Within r2SCAN+D4, SrAu4Sb (space group F-43m) is found to have an average DOS within approximately ±0.4 eV of the Fermi level of 0.334 states/eV per atom.
Within rev-vdW-DF2, Ba2YAg3Bi4 (space group P-4m2) is found to have an average DOS within approximately ±0.4 eV of the Fermi level of 0.424 states/eV per atom.
Within r2SCAN, a substitutional hafnium impurity at the lanthanum site (Hf_La) in La2Pt3Ga4Al (space group P-4m2) (on 1 of 8 sublattice sites) is found to have an average DOS within approximately ±0.4 eV of the Fermi level of 0.507 states/eV per atom.
Within HSE06, Pd5AuAs (space group P4/mmm) is found to have an average DOS within approximately ±0.4 eV of the Fermi level of 0.353 states/eV per atom.
Within vdW-DF-cx, a substitutional zinc impurity at the rhodium site (Zn_Rh) in Ti2Rh (space group I4/mmm) (on 1 of 9 sublattice sites) is found to have an average DOS within approximately ±0.4 eV of the Fermi level of 0.665 states/eV per atom.
Within HSE06, Zn substituting for Si in Cu5Si2S7 (space group P1) (1 in 4) is found to have an average DOS within approximately ±0.4 eV of the Fermi level of 0.349 states/eV per atom.
A substitutional tungsten impurity at the platinum site (W_Pt) in L12 PtNi3 (on 1 of 8 sublattice sites) was studied in r2SCAN, where its average DOS within approximately ±0.4 eV of the Fermi level equals 1.148 states/eV per atom, its spin polarization P close to the Fermi level equals -58.04 %, its total spin moment per cell equals 17.64 μB and its maximum local spin moment equals 0.819 μB.
HfZrAg (space group I4mm) was studied in HSEsol, where its average DOS within approximately ±0.4 eV of the Fermi level equals 0.369 states/eV per atom.
Within r2SCAN+rVV10, a substitutional indium impurity at the zinc site (In_Zn) in Sc4Co3Zn (space group P4/mmm) (on 1 of 4 sublattice sites) is found to have an average DOS within approximately ±0.4 eV of the Fermi level of 0.502 states/eV per atom, a spin polarization P close to the Fermi level of 15.77 %, a total spin moment per cell of 3.906 μB and a maximum local spin moment of 1.291 μB.
Within LDA, Ta substituting for Mo in Sr2MoAlO6 (space group Fm-3m) (1 in 4) is found to have an average DOS within approximately ±0.4 eV of the Fermi level of 0.405 states/eV per atom, a spin polarization P close to the Fermi level of 7.08 %, a total spin moment per cell of 0.617 μB and a maximum local spin moment of 0.152 μB.
Within vdW-DF3-opt2, a neutral niobium-on-tantalum antisite (Nb_Ta) (next to 6 Nb and 2 Ta) in Ta3Nb13 (space group Amm2) (32-atom simulation cell) is found to have an average DOS within approximately ±0.4 eV of the Fermi level of 1.444 states/eV per atom.
Within SG4, a substitutional selenium impurity at the carbon site (Se_C) in Ti3AlC (space group R-3m) (on 1 of 7 sublattice sites) is found to have an average DOS within approximately ±0.4 eV of the Fermi level of 0.836 states/eV per atom.
Within PBEsol, AuCu5AgIn2 (space group Cm) is found to have an average DOS within approximately ±0.4 eV of the Fermi level of 0.293 states/eV per atom, a VRH shear modulus G of 31.91 GPa, a modulus of elasticity (Hill average) of 88.61 GPa, a highest phonon frequency at q = 0 for the cell used in the calculation of 194.2 cm-1, an energy relative to the composition-weighted average of AuAg6In2 and AuCu6In2 in their C2/m forms of 23.94 meV per atom and a VRH Poisson's ratio of 0.388.
A neutral palladium vacancy (V_Pd) (9-fold site) in SrPd2Bi2 (space group P-1) (30-atom simulation cell) was studied in r2SCAN, where its average DOS within approximately ±0.4 eV of the Fermi level equals 0.477 states/eV per atom.
Within PBEsol, neutral interstitial barium (Ba_i) in Ba8RhPt3 (space group R-3m) (24-atom simulation cell) is found to have an average DOS within approximately ±0.4 eV of the Fermi level of 0.731 states/eV per atom.
Mg2Hf2CuAgZn2 (space group P-4m2) was studied in LDA (remark: doubtful), where its average DOS within approximately ±0.4 eV of the Fermi level equals 0.376 states/eV per atom.